Computed values

Formula & Space group & Case & Theory & Remark & Calculated min. direct gap [eV] & measured \\
\hline
TiSi$_{4}$C$_{5}$ & Imm2, orthorhombic & - & HSE06 & - & 2.049 & - \\
Rb$_{2}$LiTcO$_{4}$ & I$\bar{4}$, tetragonal & - & revPBE0 & - & 2.846 & - \\
KLiZnTe$_{2}$ & I$\bar{4}$m2, tetragonal & - & WC & - & 1.548 & - \\
Ba$_{2}$NI & P6$_{3}$/mmc, hexagonal & at 0.5 GPa & HISS+SOC & - & 2.331 & - \\
CdPbSeTe & P3m1, trigonal & at 1.5 GPa & r2SCAN+rVV10 & doubtful: the gap is so narrow that the bands may be crossed or inverted & 0.161 & - \\
SbPO$_{4}$ & Cmcm, orthorhombic & - & DD-r2SCANH & - & 6.455 & - \\
MgSiO$_{3}$ & R32, rhombohedral & - & evGW@r2SCAN & - & 9.129 & MgSiO3 (enstatite, Pbca): band gap 8.8 eV (300 K, normal-incidence specular reflectance) \\
Mg$_{6}$SeS$_{5}$ & P$\bar{6}$2m, hexagonal & - & LDA & - & 3.025 & - \\